Simulation summary

pyrochlore Sc2Si2O7 (Fd-3m)
functional: r²SCAN
compression modulus: 267 GPa

Bi2GaLa (P6/mmm, no. 191)
functional: r2SCAN+rVV10
compression modulus: 59 GPa